Task: estimate the MS0 result for In3NAs2 (P3m1, no. 156).
Answer: density of electronic states g(E) within roughly 0.2 eV on either side of the Fermi level 0.113 states/eV per atom

Task: estimate the vdW-DF-cx result for NaSr2LaSe4 (P2/m, no. 10) (-1% biaxial strain in the (001) plane).
Answer: calculated bandgap 1.45 eV

Task: estimate the DFT (PBEsol) result for SrYAu2Ga2 (P-3m1, no. 164).
Answer: mean atomic volume 22.2 Å³/atom

Q: What does DFT (PBEsol) give for BaCu2 (P6/mmm, no. 191)?
A: The lowest optical phonon frequency at Γ (imaginary shown as negative) is 100.3 1/cm.